First-principles data

CsCdThPSe2 [No. 63]
functional: r2SCAN+rVV10
B_0: 30 GPa

MnPd4In [Cmcm]
functional: r2SCAN
crystal density: 10.52 g cm⁻³
ΔE vs. competing phases: 23 meV/atom
atomisation energy per atom: 4.17 eV atom⁻¹
electronic density of states at the Fermi level N(E_F): 0.36 per eV per atom

BaTe [Cmcm]
functional: HSE06+D3
E_f: -2.00 eV atom⁻¹
experimental value: BaTe (Fm-3m): formation enthalpy -269.6 kJ/mol

K2Ti2O3Se2 [C2/m]
functional: HSE06
computed band-gap energy: 2.48 eV

Mn3Al4Cr2O12 [No. 141]
functional: r2SCAN
B_0: 197 GPa

ZrOsB [No. 51]
functional: r2SCAN
crystal density: 12.08 g cm⁻³
atomisation energy per atom: 7.37 eV atom⁻¹
electronic density of states at the Fermi level N(E_F): 0.213 per eV per atom

InSiAsO6 [No. 163], neutral O vacancy, O-rich chemical potentials
functional: r2SCAN
formation energy E_f: 4.48 eV

Au3InSn [Pmmn]
functional: r2SCAN
crystal density: 12.88 g cm⁻³
ΔE vs. competing phases: 26 meV/atom
atomisation energy per atom: 3.33 eV atom⁻¹
electronic density of states at the Fermi level N(E_F): 0.37 per eV per atom

ZnMo2O7 [No. 113], spin polarisation off
functional: r2SCAN+U
E_f: -1.85 eV atom⁻¹

LiSrLaMg3N4 [C2/m]
functional: r2SCAN
E_f: -0.92 eV atom⁻¹

Al2Te2Se [No. 36]
functional: HSE06
computed band-gap energy: 2.44 eV

(0001)-oriented Ti15S28 surface [No. 149]
functional: r2SCAN+D4
surface energy per unit area: 0.12 J/m^2

(331)-oriented TaVMo4 surface [No. 65]
functional: r2SCAN
work function: 3.99 eV

Sr5In4 [C2/m], (100) surface
functional: r2SCAN
r2SCAN-calculated energy of nondissociative adsorption of NH3: -0.73 eV

Cd2SiS4 [No. 121]
functional: r2SCAN+rVV10
B_0: 39 GPa

Ir2InGa2 [Pcca]
functional: r2SCAN
E_f: -0.39 eV atom⁻¹

ScHf2Tl2N2 [P-3m1]
functional: r2SCAN
volume: 16.9 Å3/atom

Sr16Au2Zr3Ti11O48 [No. 1]
functional: r2SCANh
magnetization M: 0.00 μB per atom

K2SnMo2O8 [No. 160]
functional: HSE06
magnetization M: 0.00 μB per atom

(041)-oriented V3Be2Si surface [No. 63]
functional: r2SCAN
surface energy per unit area: 2.96 J/m^2

Sr8MgV3O16 [No. 12]
functional: r2SCAN+U
volume: 13.3 Å3/atom

CaCu3Al4O12 [Im-3]
functional: r2SCAN
volume: 9.0 Å3/atom

Y4MnS7 [Cm], (101) surface
functional: r2SCAN+rVV10
CBM depth below vacuum (semi-local functional): 5.22 eV
IE (semilocal DFT): 6.27 eV

Hg8Cd7PdO16 [No. 14]
functional: HSE06
crystal density: 8.67 g cm⁻³
ΔE vs. competing phases: 35 meV/atom